## Si2ON2 in Cmc21, As on O's site
r²SCAN results
shortest As–N bond length, q = +3: 2.14 Å
off-center displacement of As (charge state +3): 2.05 Å
shortest As–N bond length, q = +2: 2.22 Å
off-center displacement of As (charge state +2): 1.33 Å
shortest As–Si bond length, q = 0: 2.25 Å
off-center displacement of As (charge state 0): 1.03 Å

## YAl3N4 in Cm, arsenic incorporated on the nitrogen sublattice, ordered compound, not a random alloy, Wyckoff site 2a, 4 × Al at d_avg = 2.02 Å
r²SCAN results
shortest As–N bond length, q = +3: 1.82 Å
off-center displacement of As (charge state +3): 0.21 Å
shortest As–N bond length, q = +2: 1.91 Å
off-center displacement of As (charge state +2): 0.14 Å
shortest As–Al bond length, q = +1: 2.46 Å
off-center displacement of As (charge state +1): 0.23 Å

## tantalum(V) nitride in Cmcm, arsenic at an interstitial site
DD-RSH-CAM results
shortest As–N bond length, q = +3: 1.87 Å
shortest As–N bond length, q = +1: 1.98 Å
shortest As–N bond length, q = -1: 2.00 Å

## α-silicon nitride, arsenic incorporated on the silicon sublattice, at the 6c position, 4 × N at ⟨d⟩ = 1.74 Å
r²SCAN results
shortest As–N bond length, q = -1: 1.89 Å
off-center displacement of As (charge state -1): 1.46 Å
shortest As–N bond length, q = -3: 1.91 Å
off-center displacement of As (charge state -3): 1.71 Å